DFT results

With GGA-PBEsol, we obtain for Ge4Sc2Y (Immm, #71) a DOS within ~0.2 eV of EF of 0.370 states/eV per atom.
With v2-sregTM, we obtain for Fe2O3Pr2Se2 (I4/mmm, #139) (under biaxial strain of +1.5% in the (001) plane) (remark: doubtful: the run may have ended in a false, metastable or unconverged electronic or spin state) a DOS within ~0.2 eV of EF of 1.268 states/eV per atom, a spin polarization P close to the Fermi level of 87.45 % and a maximum atom-resolved spin moment of 3.240 Bohr magnetons.
Calculations on Au2MnRh5 (I4/mmm, #139) with r²SCAN (remark: not the ground state) yield a DOS within ~0.2 eV of EF of 1.085 states/eV per atom, a spin polarization P close to the Fermi level of 42.23 % and a maximum atom-resolved spin moment of 3.691 Bohr magnetons.
With OFR2, we obtain for LuNiSi (I41md) (on the lattice of CeNiSi) a DOS within ~0.2 eV of EF of 0.645 states/eV per atom.
With HSE03, we obtain for AlMn2Pb (P4/mmm, #123) (keeping the Mn2GaAl lattice) a DOS within ~0.2 eV of EF of 0.355 states/eV per atom, a spin polarization P close to the Fermi level of -44.73 % and a maximum atom-resolved spin moment of 3.160 Bohr magnetons.
In experiments on unstrained FePt3 (Pm-3m), the ordered moment is 3.3 μB (for Fe). With DFT-LDA, we obtain for L12 FePt3 (Pm-3m) (+1.6% biaxial strain in the (001) plane) (remark: not the ground state) a DOS within ~0.2 eV of EF of 1.285 states/eV per atom, a mean Fermi velocity ⟨vF⟩ of 2.950 10⁵ m/s, a spin polarization P close to the Fermi level of -41.33 %, a maximum atom-resolved spin moment of 3.008 Bohr magnetons, an orbital magnetic moment of the most magnetic element of 0.112 Bohr magnetons and an energy relative to the unstrained structure of 6.645 meV/atom.
Calculations on Al2IrMg4Pt (P-6m2, #187) (pressure: 2 GPa) with GGA-PBEsol yield a DOS within ~0.2 eV of EF of 0.441 states/eV per atom.
Calculations on BGa3N3P (Cm, #8) (pressure: 9 GPa) with GGA-PBEsol yield a DOS within ~0.2 eV of EF of 0.049 states/eV per atom.
Calculations on Ga2O2Ti5Zr (Amm2, #38) (keeping the Hf5ZrGa2O2 lattice) with r²SCAN yield a DOS within ~0.2 eV of EF of 0.646 states/eV per atom.
With r²SCAN, we obtain for S4V5 (I4/m, #87) (under biaxial strain of -1.2% in the (100) plane) a DOS within ~0.2 eV of EF of 0.576 states/eV per atom, an energy relative to the unstrained structure of 3.264 meV/atom and a mean in-plane stress (negative in compression) of -3.026 GPa.
Calculations on AlCoFeGaHf2Ni2 (Pmm2, #25) with MVS yield a DOS within ~0.2 eV of EF of 0.492 states/eV per atom, a spin polarization P close to the Fermi level of 15.49 % and a maximum atom-resolved spin moment of 1.455 Bohr magnetons.
With WC, we obtain for MoTlO4 (Cmmm) a DOS within ~0.2 eV of EF of 0.164 states/eV per atom, a spin polarization P close to the Fermi level of 43.27 % and a maximum atom-resolved spin moment of 0.541 Bohr magnetons.
With GGA-PBEsol, we obtain for cubic perovskite barium ruthenate (pressure: 12 GPa) a DOS within ~0.2 eV of EF of 0.701 states/eV per atom, a spin polarization P close to the Fermi level of 1.82 % and a maximum atom-resolved spin moment of 0.648 Bohr magnetons.
Calculations on rock-salt hafnium carbide (Fm-3m, #225) with LDA (VWN)+SOC yield a DOS within ~0.2 eV of EF of 0.139 states/eV per atom.
Calculations on CaPt4Sb4Sr (P4mm, #99) with GGA-PBEsol yield a DOS within ~0.2 eV of EF of 0.500 states/eV per atom.
With MS-B86bl, we obtain for Fe3V (Pm-3m, #221) (remark: doubtful) a DOS within ~0.2 eV of EF of 0.739 states/eV per atom, a mean Fermi velocity ⟨vF⟩ of 3.673 10⁵ m/s, a spin polarization P close to the Fermi level of -42.64 % and a maximum atom-resolved spin moment of 1.295 Bohr magnetons.
Calculations on Si3W2C2N3 (R3m) (at 16 GPa) with rSCAN yield a DOS within ~0.2 eV of EF of 0.178 states/eV per atom.
Calculations on FeGe3Ir4Sr2 (P-4m2, #115) with v2-sregTM yield a DOS within ~0.2 eV of EF of 0.558 states/eV per atom, a spin polarization P close to the Fermi level of -33.37 % and a maximum atom-resolved spin moment of 2.940 Bohr magnetons.
With GGA-PBEsol, we obtain for NTi6Y2 (P-3m1, #164) (pressure: 1.5 GPa) a DOS within ~0.2 eV of EF of 1.129 states/eV per atom.
Calculations on Ti2Rh (I4/mmm) (at 7.5 GPa) with HSE yield a DOS within ~0.2 eV of EF of 0.304 states/eV per atom and a mean Fermi velocity ⟨vF⟩ of 5.907 10⁵ m/s.
Calculations on CoIrNbRu (F-43m, #216) with LAK yield a DOS within ~0.2 eV of EF of 0.896 states/eV per atom, a mean Fermi velocity ⟨vF⟩ of 3.552 10⁵ m/s, a spin polarization P close to the Fermi level of -8.56 % and a maximum atom-resolved spin moment of 1.975 Bohr magnetons.
Calculations on Co3Cr2 (I4/mmm, #139) (pressure: 5 GPa) with GGA-PBEsol yield a DOS within ~0.2 eV of EF of 1.156 states/eV per atom.
Calculations on MnFeCo6 (Cmmm) with GGA-PBEsol (remark: doubtful) yield a DOS within ~0.2 eV of EF of 1.387 states/eV per atom, a spin polarization P close to the Fermi level of -30.05 %, a G_VRH of 124.5 GPa, a Hill Young's modulus EH of 307.3 GPa, a maximum atom-resolved spin moment of 1.904 Bohr magnetons and a ν_VRH of 0.234.
With WC, we obtain for CuP4Pd3Sr2 (P-4m2, #115) (keeping the Sr2CuNi3P4 lattice) a DOS within ~0.2 eV of EF of 0.320 states/eV per atom.